{"compound": "Mg3GdP2As", "space_group": "P63/mmc", "method": "PBE+U", "cell volume per atom [Å³/atom]": 23.4}